## monoclinic LiNb13O33 (C2/m)
r2SCAN shifted to the HSE06 gap results
refractive index at long wavelengths: 2.15
electronic permittivity: 4.61
refractive index at 589 nm: 2.22
birefringence at long wavelengths: 0.079
birefringence at 589 nm: 0.092
Abbe number: 21

## Ba4SbSe2Br (I4/mmm)
r2SCAN+rVV10 results
calculated band gap: 0.75 eV

## monoclinic Y6C3Te2 (C2/m)
DFT-r2SCAN results
shear modulus: 47.9 GPa
Young's modulus: 119 GPa
Poisson ratio: 0.24
density: 5.30 g/cm³
hydrostatic bulk modulus: 76.6 GPa
universal anisotropy index: 0.28

## monoclinic RbLiAcCl5 (C2/c)
r2SCAN+rVV10 results
formation energy: -2.48 eV per atom

## orthorhombic Ca3IrGe3 (Cmcm)
DFT-r2SCAN results
interband ε2 (3 eV): 9.3
interband ε2 (5 eV): 7.0

## tetragonal Y14ScZr (P4/mmm)
DFT-r2SCAN results
largest spin moment within a sphere: 1.17 μB

## monoclinic RbPu(CO3)2 (C2/c)
r2SCAN+U results
energy above hull: 0.0 meV/atom
density: 5.14 g/cm³

## rhombohedral InAlO2 (R-3m)
DFT-r2SCAN results
states at the Fermi level per eV per atom of its element (In 5s): 0.003
states at the Fermi level per eV per atom of its element (In 5p): 0.00
states at the Fermi level per eV per atom of its element (Al 3p): 0.00
states at the Fermi level per eV per atom of its element (O 2p): 0.00